CeYC2Br2 (space group Cm) was studied in r2SCAN+rVV10, where its barycentre of the filled part of the Br 4p band referenced to the Fermi energy equals -4.26 eV.
Within r2SCAN+rVV10, TiSnSe4 (space group P2/m) is found to have a barycentre of the filled part of the Se 4p band referenced to the Fermi energy of -2.37 eV.